| compound | case | functional | remark | result |
|---|---|---|---|---|
| freestanding (001)-oriented ZrO$_{2}$ thin film 6 cation layers thick, cut from the ferroelectric orthorhombic Pca2_1 phase | polar axis c, 1×2 cell, with 1 × (O²⁻ added on the positive face and O²⁻ taken off on the negative face) per 53 Å² cell | one-shot HSE06 on r²SCAN+rVV10 orbitals and geometries | not checked against measurements; it may have no barrier to the lower form; only metastable; the k-mesh can miss a band edge | computed VBM–CBM gap (counting any surface states) 5.0 eV |
| MoS$_{2}$ multilayer of 6 layers stacked AbA CaC AbA BcB AbA BcB | sites lettered from the bottom, anions in capitals | r²SCAN+rVV10 | not checked against measurements | computed VBM–CBM gap 1.0 eV |
| rutile (TiO$_{2}$)_8 cell with Zn occupying 1 of the Ti sites and 1 of the interstitial sites | lowest arrangement found, stress-free, space group P1 | DD-PBE0 on r²SCAN+rVV10 geometries | not checked against measurements; functionals give different forms of the rutile cell | computed VBM–CBM gap 3.4 eV |
| polar orthorhombic (Pca21) Hf0.75Zr0.25O2 with Y on 12.5% of the cation sites and compensating vacancies on 3.12% of the O sites | stress-free, one quasi-random Hf21Zr7Y4O62 cell, lowest unconstrained path found for polarization reversal in 32 formula units | HSE06 on r²SCAN+rVV10 geometries | - | computed VBM–CBM gap (at the transition state) 5.5 eV |
| magnesium- and molybdenum-codoped wurtzite AlN, with 6.25% and 2.08% of cation sites occupied, respectively | stress-free, one quasi-random Al44Mg3MoN48 cell, lowest unconstrained path found for polarization reversal in 48 formula units | HSE06 on r²SCAN+rVV10 geometries | - | computed VBM–CBM gap (at the transition state) 2.3 eV |
| layered hexagonal (held flat) AlN with Si on 6.25% of the cation sites and compensating vacancies on 2.08% of the cation sites | clamped to the wurtzite phase's (0001) plane at 0% biaxial strain, one quasi-random Al44Si3N48 cell | DFT (PBEsol) | the same calculation in HSE06 missed its lab check | computed VBM–CBM gap (counting any defect levels) 3.2 eV |
| Mg- and Nb-codoped o-ZrO$_{2}$ (Pca2₁), Mg at 3.12% and Nb at 6.25% of the cation sublattice | stress-free, one quasi-random Zr29Nb2MgO64 cell, uniform polarization reversal with the polar and spacer layers swapping roles | HSE06 on r²SCAN+rVV10 geometries | the band's highest image may be no saddle; another path to the same state is lower | computed VBM–CBM gap (at the transition state) 5.2 eV |
| polar orthorhombic (Pca21) Hf0.5Zr0.5O2 with Ba on 6.25% of the cation sites and compensating vacancies on 3.12% of the O sites | clamped to the polar phase's (001) plane at 0% biaxial strain, in its own lowest orientation, one quasi-random Hf15Zr15Ba2O62 cell | HSE06 on r²SCAN+rVV10 geometries | not checked against measurements | computed VBM–CBM gap (counting any defect levels) 5.3 eV |
| Al- and Nb-codoped o-HfO$_{2}$ (Pca2₁), Al at 6.25% and Nb at 6.25% of the cation sublattice | (001) film at 0% biaxial strain, one quasi-random Hf28Al2Nb2O64 cell, lowest unconstrained path found for polarization reversal in 32 formula units | HSE06 on r²SCAN+rVV10 geometries | - | computed VBM–CBM gap (at the transition state) 4.8 eV |
| layered hexagonal (held flat) AlN with Ca on 16.7% of the cation sites and Zr on 16.7% of the cation sites | clamped to the wurtzite phase's (0001) plane at +2% biaxial strain, one quasi-random Al32Ca8Zr8N48 cell | HSE06 on r²SCAN+rVV10 geometries | this method missed its lab check | computed VBM–CBM gap (counting any defect levels) 1.6 eV |
| calcium- and germanium-codoped wurtzite AlN, with 25% and 25% of cation sites occupied, respectively | stress-free, one quasi-random Al24Ca12Ge12N48 cell | HSE06 on r²SCAN+rVV10 geometries | this method missed its lab check | computed VBM–CBM gap (counting any defect levels) 2.4 eV |
| antipolar Pbca phase of Hf$_{0.5}$Zr$_{0.5}$O$_{2}$ with La substituted on 12.5% of the cation sites and 3.12% of the O sites vacant for charge compensation | clamped to the polar phase's (111) plane at +2% biaxial strain, in its own lowest orientation, one quasi-random Hf14Zr14La4O62 cell | r²SCAN+rVV10 | not checked against measurements | computed VBM–CBM gap (counting any defect levels) 4.2 eV |
| perovskite-phase SrZrO$_{3}$ with Mg occupying 1 of the Zr sites and La occupying 2 of the Sr sites in 8 formula units | lowest arrangement found, stress-free, space group P1 | HSE06 on r²SCAN+rVV10 geometries | not checked against measurements | computed VBM–CBM gap 5.3 eV |
| ML NbOCl$_{2}$ (structure type: NbOI$_{2}$) | at -2% biaxial strain, relaxed from a polar start | DFT-LDA | not checked against measurements; it has no polar well | computed VBM–CBM gap 0.6 eV |
| AlN, layered hexagonal, buckling suppressed by constraint, cation-site dopants Sr (4.17%) and Hf (4.17%) | stress-free, one quasi-random Al44Sr2Hf2N48 cell | DFT-LDA | the same calculation in HSE06 missed its lab check | computed VBM–CBM gap (counting any defect levels) 2.6 eV |
| CaTiO$_{3}$ perovskite, Ca site shared with 1 La and 1 K per 8 formula units | lowest arrangement found, stress-free, space group R3 | DD-PBE0 on r²SCAN+rVV10 geometries | not checked against measurements | computed VBM–CBM gap 4.1 eV |
| tetragonal P42/nmc Hf$_{0.5}$Zr$_{0.5}$O$_{2}$ with N occupying 3.12% of anion sites and compensating V_O on 1.56% of O sites | clamped to the polar phase's (111) plane at +2% biaxial strain, in its own lowest orientation, one quasi-random Hf16Zr16O61N2 cell | DFT (r2SCAN) | not checked against measurements; the tetragonal cell is distorted, and is tetragonal only on average | computed VBM–CBM gap (counting any defect levels) 4.2 eV |
| perovskite-phase SrTiO$_{3}$ with Na occupying 1 of the Sr sites and Nb occupying 1 of the Ti sites in 8 formula units | one quasi-random cell, stress-free, space group Cm | HSE06 on r²SCAN+rVV10 geometries | not checked against measurements | computed VBM–CBM gap 3.4 eV |
| Y-doped monoclinic HfO$_{2}$ (P21/c) with Y on 12.5% of cation sites and charge-compensating vacancies on 3.12% of O sites | clamped to the polar phase's (001) plane at +2% biaxial strain, in its own lowest orientation, one quasi-random Hf28Y4O62 cell | HSE06 on r²SCAN+rVV10 geometries | not checked against measurements | computed VBM–CBM gap (counting any defect levels) 5.3 eV |
| non-polar orthorhombic (Pbcn) Hf0.5Zr0.5O2 with S on 1.56% of the anion sites | stress-free, one quasi-random Hf16Zr16O63S cell | HSE06 on r²SCAN+rVV10 geometries | not checked against measurements | computed VBM–CBM gap (counting any defect levels) 5.2 eV |
| polar Pca2₁ phase of HfO$_{2}$ with 6.25 cat.% Sc and compensating vacancies on 1.56% of O sites | clamped to the polar phase's (111) plane at +2% biaxial strain, in its own lowest orientation, one quasi-random Hf30Sc2O63 cell | HSE06 on r²SCAN+rVV10 geometries | not checked against measurements | computed VBM–CBM gap (counting any defect levels) 5.1 eV |
| tetragonal (P42/nmc) Hf0.5Zr0.5O2 with Ag on 6.25% of the cation sites and compensating vacancies on 4.69% of the O sites | stress-free, one quasi-random Hf15Zr15Ag2O61 cell | HSE06 on r²SCAN+rVV10 geometries | not checked against measurements; the tetragonal cell is distorted, and is tetragonal only on average | computed VBM–CBM gap (counting any defect levels) 4.7 eV |
| gallium- and lanthanum-codoped wurtzite AlN, with 4.17% and 4.17% of cation sites occupied, respectively | stress-free, one quasi-random Al44Ga2La2N48 cell | HSE06 on r²SCAN+rVV10 geometries | this method missed its lab check | computed VBM–CBM gap (counting any defect levels) 4.6 eV |
| rock salt AlN with C on 2.08% of the anion sites and O on 2.08% of the anion sites | stress-free, Al48CN46O cell | HSE06 on r²SCAN+rVV10 geometries | this method missed its lab check | computed VBM–CBM gap (counting any defect levels) 5.8 eV |